When the (010) surface of Sc4BBr3Cl2 (space group C2/m) (5.4 Å film) is calculated with r²SCAN+SOC (remark: doubtful: it includes the strain energy of another functional's geometry), the specific surface energy is 0.96 J/m².
When a (1 1 0)-oriented Fe3Co2Pd surface (space group P4/mmm, #123) (slab thickness = 7.7 Å) is calculated with HSE (remark: doubtful: it includes the strain energy of another functional's geometry), the specific surface energy is 2.03 J/m².
We ran PET-MAD-S 1.6 (machine-learned potential) on a (1 0 0)-oriented BiInSe3 surface (space group Pnma, #62) (slab thickness = 4.9 Å) and found that its specific surface energy is 0.23 J/m².
We ran r²SCAN on a (11-20)-oriented Mg4Ir2GeSi surface (space group P-6m2, #187) (slab thickness = 8.4 Å) and found that its specific surface energy is 1.36 J/m².
We ran HSE on a (0 1 0)-oriented Be2ZnTe3 surface (space group Cc, #9) (slab thickness = 18.3 Å) and found that its specific surface energy is 0.36 J/m².
We ran GGA-PBEsol on a (0 0 1) slab of GdScO3 (gadolinium scandate) (space group P2_1/m, #11) (slab thickness = 12.0 Å) and found that its specific surface energy is 0.79 J/m².
When the (11-20) surface of V4AuC2S (space group P-6m2) (6.0 Å film) is calculated with r²SCAN, the specific surface energy is 2.26 J/m².
We ran DFT-LDA on a (1 1 0)-oriented Sc2Cu2Sn surface (space group Cmmm, #65) (slab thickness = 3.9 Å) (remark: doubtful: it includes the strain energy of another functional's geometry) and found that its specific surface energy is 1.64 J/m².
We ran GGA-PBEsol on the (110) surface of WRh (space group P4/mmm) (5.8 Å film) and found that its specific surface energy is 3.51 J/m².
We ran PET-OMat-S (machine-learned potential) on a (1 0 0) slab of Hf2Si (dihafnium silicide) (space group I4/mcm, #140) (slab thickness = 6.5 Å) and found that its specific surface energy is 2.36 J/m².
When a (1 0 0)-oriented Pt3Cu4 surface (space group C2/m, #12) (slab thickness = 10.4 Å) is calculated with HSE12s (remark: doubtful: it includes the strain energy of another functional's geometry), the specific surface energy is 1.53 J/m².
We ran GGA-PBEsol on a (1 0 0)-oriented Mg2Pd surface (space group I4/mcm, #140) (slab thickness = 9.5 Å) and found that its specific surface energy is 1.31 J/m².
We ran HSE on a (10-10)-oriented LuCuIn surface (space group P-62m, #189) (slab thickness = 6.3 Å) (remark: doubtful: it includes the strain energy of another functional's geometry) and found that its specific surface energy is 1.48 J/m².
When a (0001)-oriented La3Co3Sb surface (space group P6_3/m, #176) (slab thickness = 8.5 Å) is calculated with SevenNet-0 (machine-learned potential), the specific surface energy is 0.74 J/m².
We ran MACE-MPA-0 (machine-learned potential) on a (1 0 0)-oriented Ac2Cu2O5 surface (space group C2/m, #12) (slab thickness = 12.7 Å) and found that its specific surface energy is 0.53 J/m².
When a (10-10)-oriented Mg2Cu3P surface (space group P6_3/mmc, #194) (slab thickness = 12.9 Å) is calculated with GGA-PBEsol, the specific surface energy is 1.21 J/m².
When a (1 0 0)-oriented Ba2MnB2O6 surface (space group C2/m, #12) (slab thickness = 12.5 Å) is calculated with r²SCAN+rVV10 (remark: not the ground state; doubtful: it includes the strain energy of another functional's geometry), the specific surface energy is 0.96 J/m².
When the (010) surface of Mn2TiSe4 (space group Cm) (7.0 Å film) is calculated with HISS (remark: doubtful: it includes the strain energy of another functional's geometry), the specific surface energy is 0.25 J/m².
We ran r²SCAN+rVV10 on the (010) surface of PbSnSTe (space group Cm) (8.6 Å film) and found that its specific surface energy is 0.36 J/m².
We ran HSE on the (001) surface of Ru5PdGa6 (space group Immm) (19.1 Å film) (remark: doubtful: it includes the strain energy of another functional's geometry) and found that its specific surface energy is 2.06 J/m².
We ran r²SCAN on a (1 0 1)-oriented Nb4SiBi2 surface (space group I4/mcm, #140) (slab thickness = 11.1 Å) and found that its specific surface energy is 1.64 J/m².
We ran r²SCAN+SOC on a (11-20)-oriented ScPdGa surface (space group P-6m2, #187) (slab thickness = 13.1 Å) (remark: doubtful: it includes the strain energy of another functional's geometry) and found that its specific surface energy is 1.64 J/m².
We ran HISS on a (0 1 0)-oriented Ca2Pt2In surface (space group C2/c, #15) (slab thickness = 11.3 Å) (remark: doubtful: it includes the strain energy of another functional's geometry) and found that its specific surface energy is 0.96 J/m².
We ran GGA-PBEsol on a (1 1 0)-oriented AgAl3 surface (space group P4/nmm, #129) (slab thickness = 8.1 Å) and found that its specific surface energy is 1.10 J/m².